Within transition-state theory on rev-vdW-DF2//r²SCAN+rVV10, (cyclopentadienyl)tris(dimethylamido)hafnium adsorbed on a full inhibitor layer of butylphosphonic acid (bound by BuPO3H2 → PC4H10O3* + ½ H2; 5.4 per nm²), less one molecule per cell, on clean Cu(111) (10 Pa gas pressure, 1.48 nm² cell) (remark: not checked against measurements; the reference layer relaxed to a lower form; with estimated vibrations) is found to have a log10 of the equilibrium fractional coverage by the intact molecule, ignoring reactions (250 °C) of -11.4.
Bis(cyclopentadienyl)dihydridomolybdenum adsorbed on (0001) surface of β-Si3N4 with 6.0 OH and 6.0 NH groups per square nanometre (10 Pa gas pressure, 1.50 nm² cell) was studied in transition-state theory on r²SCAN+rVV10 (remark: not checked against measurements; the slab has a lower form), where its log10 of the equilibrium fractional coverage by the intact molecule, ignoring reactions (250 °C) equals -6.0.
Tricarbonyl(1,3-cyclohexadiene)ruthenium adsorbed on a full inhibitor layer of acetic acid (bound by AcOH + OH* → C2H3O2* + H2O; 0.7 per nm²) on methylated amorphous SiO2 as a model for SiOCH, with 2.8 Si–CH3 nm⁻² and 1.4 OH nm⁻² (10 Pa gas pressure, 1.45 nm² cell) was studied in transition-state theory on rev-vdW-DF2//r²SCAN+rVV10 (remark: not checked against measurements; one patch of a glass that a learned potential made; the slab may have a lower form; with estimated vibrations), where its log10 of the equilibrium fractional coverage by the intact molecule, ignoring reactions (250 °C) equals -10.1.
Within transition-state theory on rev-vdW-DF2//r²SCAN+rVV10, bis(ethylcyclopentadienyl)ruthenium adsorbed on a full inhibitor layer of bis(dimethylamino)dimethylsilane (bound by SiMe2(NMe2)2 → SiC4H12N* + C2H6N*; 1.1 per nm²), less one molecule per cell, on TiN (100), bare (10 Pa gas pressure, 1.78 nm² cell) (remark: not checked against measurements; with estimated vibrations) is found to have a log10 of the equilibrium fractional coverage by the intact molecule, ignoring reactions (250 °C) of -6.1.